{"compound": "CdCuPt2", "space_group": "P4/mmm, #123", "method": "r²SCAN", "volume [Å³/atom]": 15.3}
{"compound": "Sn6Fe6Zr", "space_group": "P6/mmm, #191", "method": "GGA-PBE", "density [g/cm³]": 8.49, "cohesive energy [eV/atom]": 4.28, "states at Fermi level [per eV per atom]": 0.39}
{"compound": "RhPSe", "space_group": "Pca21, #29", "method": "r2SCAN+rVV10", "density [g/cm³]": 7.19, "energy above competing phases [meV/atom]": -136, "cohesive energy [eV/atom]": 4.80, "observed": "RhPSe (pyrite-type derivative): density 7.26 g/cm³ (298 K, ordered, X-ray density)"}
{"compound": "NaEu2BiO6", "space_group": "R3", "method": "r2SCAN+rVV10", "largest atomic moment [μB]": 5.99, "magnetisation [T]": 0.96, "lead of parallel spins over the best other order [meV per magnetic atom]": 3}